DFT results

Hf3 Si2 [P4/mbm, no. 127], (211)-oriented surface / r²SCAN / work function Φ: 3.9 eV
Au1 In2 Ni1 [P-3m1, no. 164], (11-20)-oriented surface, treated as non-magnetic / RPBE / work function Φ: 4.1 eV
L12 Pd3Pb, (221)-oriented surface / r²SCAN / work function Φ: 4.4 eV
telluropalladinite (Pd9Te4), (011)-oriented surface / r²SCAN / work function Φ: 4.7 eV